Calculated properties

Ge₃Sn₂ (No. 5), silicon-for-tin substitution (SiSn) (next to 2 Ge and 2 Sn), 1 in 12; PET-OMat-S (machine-learned potential); substitution energy 0.22 eV
TaNb6MoC4 (P3m1), neutral Nb vacancy (site 5 of 6), 48-atom cell; r²SCAN+SOC; density of electronic states g(E) within roughly 0.4 eV on either side of the Fermi level 0.426 states/eV per atom
Ca₂Ga₆La (No. 191), (101̄0) facet, 19.1 Å film; hybrid DFT (HSE06); density of electronic states g(E) within roughly 0.2 eV on either side of the Fermi level 0.534 states/eV per atom
Ti4Mo (P21/m); DFT (PBEsol); K_0 136 GPa
Ag₁₂AuSn₃ (No. 38), neutral tin antisite on the silver site (SnAg) (site 6 of 7), 32-atom cell; DFT (PBEsol); density of electronic states g(E) within roughly 0.4 eV on either side of the Fermi level 0.277 states/eV per atom
LaPdGa (P-62m); PET-OMat-S (machine-learned potential); formation enthalpy -0.84 eV/atom
Nb₂Pd (No. 129), silver-for-palladium substitution (AgPd), 1 in 8; DFT (PBEsol); substitution energy 1.02 eV
TaNb15 (Cmmm), neutral Nb vacancy (site 5 of 7), 32-atom cell; vdW-DF3-opt2; density of electronic states g(E) within roughly 0.4 eV on either side of the Fermi level 1.403 states/eV per atom
BrNdS (No. 14); TM; maximum atom-resolved spin moment 2.829 Bohr magnetons
BaGa (No. 139); r²SCAN+D4+SOC; density of electronic states g(E) within roughly 0.2 eV on either side of the Fermi level 0.814 states/eV per atom
MoS₃SeW (No. 8), two-dimensional crystal, 3 layers; HSE06+D3(BJ) (remark: doubtful); electron affinity (EA) 5.11 eV
MnN (manganese mononitride) (No. 139), phosphorus-for-nitrogen substitution (PN), 1 in 16; DFT (PBEsol) (remark: doubtful); total magnetic moment per cell 0.185 Bohr magnetons